At the DFT-PBE level, MnFePd6 in Fm-3m, no. 225 shows an average DOS within approximately ±0.2 eV of the Fermi level of 1.660 states/eV per atom and a maximum spin magnetic moment on a single atom of 4.323 μB.

According to DFT (LDA), ScAg2Al in Fm-3m, no. 225 has an average DOS within approximately ±0.2 eV of the Fermi level of 0.414 states/eV per atom and a mean carrier speed at the Fermi energy of 6.017 10⁵ m/s.

According to DFT (r2SCAN), MoReSe4 in P-6m2 has an average DOS within approximately ±0.2 eV of the Fermi level of 0.541 states/eV per atom.

At the DFT-PBEsol level, Bi2RuAlO6 in R-3, no. 148 shows an average DOS within approximately ±0.2 eV of the Fermi level of 0.440 states/eV per atom, a spin polarisation in the vicinity of the Fermi level of -86.27 % and a maximum spin magnetic moment on a single atom of 0.718 μB.

According to DFT (r2SCAN), W2CSi in R-3m, no. 166 (1.5 GPa) has an average DOS within approximately ±0.2 eV of the Fermi level of 0.505 states/eV per atom and a mean carrier speed at the Fermi energy of 5.298 10⁵ m/s.

At the DFT-PBEsol level, AgCuPdGe in F-43m, no. 216 shows an average DOS within approximately ±0.2 eV of the Fermi level of 0.401 states/eV per atom, a mean carrier speed at the Fermi energy of 7.264 10⁵ m/s, a Voigt–Reuss–Hill shear modulus of 20.00 GPa, an isotropic Young's modulus in the Voigt–Reuss–Hill (VRH) scheme of 57.30 GPa, a single-crystal elastic constant C11 of 143.7 GPa and a single-crystal elastic constant C12 of 139.3 GPa.

According to LDA (VWN), 1T-platinum(IV) selenide in P-3m1, no. 164 (with the lattice vectors of PtS2) has an average DOS within approximately ±0.2 eV of the Fermi level of 0.279 states/eV per atom and a mean carrier speed at the Fermi energy of 4.269 10⁵ m/s.

At the DFT (LDA) level, VSSe in P3m1, no. 156 (remark: doubtful) shows an average DOS within approximately ±0.2 eV of the Fermi level of 0.760 states/eV per atom and a maximum spin magnetic moment on a single atom of 0.006 μB.

According to DFT (LDA), Li2CuAlAs2 in R3m, no. 160 (10 GPa) has an average DOS within approximately ±0.2 eV of the Fermi level of 0.077 states/eV per atom.

According to DFT-PBE, Ta2VMn in P2/m, no. 10 has an average DOS within approximately ±0.2 eV of the Fermi level of 0.999 states/eV per atom, a mean carrier speed at the Fermi energy of 3.707 10⁵ m/s, a Voigt–Reuss–Hill shear modulus of 74.23 GPa, an isotropic Young's modulus in the Voigt–Reuss–Hill (VRH) scheme of 198.3 GPa, a Hill-averaged Poisson ratio of 0.336 and a longitudinal acoustic velocity (polycrystalline average) of 4.863 km s⁻¹.

According to DFT (r2SCAN), CaBAs in C2/m, no. 12 (biaxially strained by -2.4% in the (001) plane) has an average DOS within approximately ±0.2 eV of the Fermi level of 0.628 states/eV per atom, a strain energy of 5.293 meV per atom and an average in-plane normal stress (+ tensile, − compressive) of -1.723 GPa.

According to DFT-PBE, Li3SeS2 in P4/mmm, no. 123 (10 GPa) has an average DOS within approximately ±0.2 eV of the Fermi level of 0.259 states/eV per atom.

At the DFT (r2SCAN) level, Pd3Cu in Pmmm, no. 47 shows an average DOS within approximately ±0.2 eV of the Fermi level of 1.330 states/eV per atom and a mean carrier speed at the Fermi energy of 2.404 10⁵ m/s.

At the DFT-PBEsol level, BaSrNiAsO6 in F-43m (+2% uniaxial strain along [001]) (remark: doubtful) shows an average DOS within approximately ±0.2 eV of the Fermi level of 0.411 states/eV per atom.

According to DFT (r2SCAN), RuAl2B6 in R-3m, no. 166 has an average DOS within approximately ±0.2 eV of the Fermi level of 0.431 states/eV per atom.

According to DFT-PBEsol, LiBiS3 in R-3c, no. 167 has an average DOS within approximately ±0.2 eV of the Fermi level of 0.731 states/eV per atom.